Calculated properties

monoclinic Sn2Hg2Sr (#12), valence-band holes / r2SCAN + spin-orbit coupling (remark: The undoped crystal's own electrons and holes change the coefficient by 10 μV/K or more up to 10²¹ per cm³ at 300 K, up to 10²¹ at 600 K and up to 10²¹ at 900 K, and the second set's often at heavier doping and lower temperature too. Those values, of which some even have their sign reversed, hang on the overlap, and on giving electrons and holes the same relaxation time. r2SCAN can close a real gap) / thermoelectric power (TEP) at 600 K with doping of 1e+18 per cubic centimetre -8 uV/K / thermoelectric power (TEP) at 600 K with doping of 1e+19 per cubic centimetre -8 uV/K / thermoelectric power (TEP) at 600 K with doping of 1e+20 per cubic centimetre -9 uV/K / thermoelectric power (TEP) at 600 K with doping of 1e+21 per cubic centimetre -8 uV/K
Li2VF6 (P42/mnm) / r2SCAN+U / formation energy from the elements -3.15 eV atom⁻¹
orthorhombic CuYS2 (#19) / r2SCAN / orientation-averaged linear CTE (100 K) 10.2 ppm/°C / orientation-averaged linear CTE (200 K) 14.0 ppm/°C / orientation-averaged linear CTE (300 K) 15.1 ppm/°C / orientation-averaged linear CTE (400 K) 15.5 ppm/°C / orientation-averaged linear CTE (500 K) 15.7 ppm/°C
wurtzite cadmium selenide (#186) / HSE06 + spin-orbit coupling / Seebeck coefficient S (undoped, DOS scattering, 900 K) -807 uV/K
chalcopyrite CuBS2 / r2SCAN / VBM shift per unit temperature at 300 K excluding lattice expansion -0.05 meV/K / fixed-lattice zero-point renormalisation of the valence band edge 18 meV / electron–phonon renormalisation of the valence band maximum at 300 K with fixed lattice parameters 3 meV
rhombohedral Cu3NaTe2 (#166), valence-band holes / HSE06 + spin-orbit coupling / thermoelectric power (TEP) at 600 K with doping of 1e+18 per cubic centimetre 504 uV/K / thermoelectric power (TEP) at 600 K with doping of 1e+19 per cubic centimetre 309 uV/K / thermoelectric power (TEP) at 600 K with doping of 1e+20 per cubic centimetre 140 uV/K / thermoelectric power (TEP) at 600 K with doping of 1e+21 per cubic centimetre 82 uV/K
orthorhombic NbCuK2Se4 (#70), valence-band holes / r2SCAN + spin-orbit coupling / thermoelectric power (TEP) at 300 K with doping of 1e+18 per cubic centimetre 657 uV/K / thermoelectric power (TEP) at 300 K with doping of 1e+19 per cubic centimetre 458 uV/K / thermoelectric power (TEP) at 300 K with doping of 1e+20 per cubic centimetre 262 uV/K / thermoelectric power (TEP) at 300 K with doping of 1e+21 per cubic centimetre 96 uV/K
triclinic Pb2UO10P2 (#2), 300 K / r2SCAN / a-axis lattice thermal conductivity of a single 100 nm grain 1.1 W m⁻¹ K⁻¹ / lattice thermal conductivity κL of an individual 100 nm crystallite along the b axis 0.82 W m⁻¹ K⁻¹ / grain-interior phonon thermal conductivity parallel to c at 100 nm grain size 0.75 W m⁻¹ K⁻¹
tetragonal neodymium oxyhydride (#129) / HSE06 / high-frequency dielectric constant ε∞ 4.32 / optical refractive index 2.08 / birefringence magnitude 0.031 / normal-incidence reflectivity from ε∞ 0.123 / optical polarizability 5.45 Å³ per formula unit
tetragonal magnesium germanium nitride (#122) / r2SCAN / stiffness coefficient c11 257 GPa / stiffness coefficient c12 104 GPa / stiffness coefficient c13 141 GPa / stiffness coefficient c33 193 GPa / stiffness coefficient c44 146 GPa / stiffness coefficient c66 110 GPa
tetragonal NbCu2NdSr2O8 (#140) / r2SCAN and HSE06 (remark: has imaginary modes) / high-frequency dielectric constant ε∞ 4.78 / optical refractive index 2.19 / birefringence magnitude 0.150 / normal-incidence reflectivity from ε∞ 0.139 / optical polarizability 23.5 Å³ per formula unit / max. polar LO freq. 760 cm⁻¹
monoclinic Ga4InAgTe8 (#5) / r2SCAN+rVV10 and r2SCAN / frequency of the most intense IR-active phonon 162 cm⁻¹ / intensity of the strongest IR band 356 km/mol / total infrared intensity 2005 km/mol / max. polar LO freq. 232 cm⁻¹
defect chalcopyrite cadmium indium telluride / r2SCAN and r2SCAN+rVV10 / maximum Pockels coefficient r_max 6.99 pm/V / maximum n³r 172 pm/V / maximum electro-optic figure of merit n³r/ε (ε along the field) 15.0 pm/V
melilite-type strontium magnesium disilicate, 300 K / r2SCAN / lattice thermal conductivity 2.9 W m⁻¹ K⁻¹ / kL (no isotope scattering) 2.9 W m⁻¹ K⁻¹ / lattice thermal conductivity at a grain size of 100 nm 2.2 W m⁻¹ K⁻¹ / lattice thermal diffusivity 1.4 mm²/s / isochoric heat capacity per unit volume 2.10 MJ/(m³ K) / anharmonic phonon line width in % of frequency (heat-capacity-weighted average) 2.9
monoclinic Al3NaRb2F12 (#11) / r2SCAN / heat capacity per unit mass at constant volume and 298 K 0.715 J/(g K)
cubic TbBa2SbO6 (#225) / HSE06 / high-frequency dielectric constant ε∞ 3.82 / optical refractive index 1.96 / birefringence magnitude 0.000 / normal-incidence reflectivity from ε∞ 0.105 / optical polarizability 17.5 Å³ per formula unit